* (101)-oriented alpha-cristobalite SiO2 with 4.9 Q3 Si-OH surface sites per nm², band of the Si-O stretch of OH bonded to Hf and Si (one mode per cell) at the reacting site after the step O-HfBr3* + NH3 → O-HfBr2(NH2)* + HBr (earlier: HfBr4 binds at O-H and loses Br as HBr), cell area 1.6 nm²: HSE06-D3(BJ) (remark: the product may have lower forms) mean bond length ⟨r⟩ of the stretching bonds 1.669 angstrom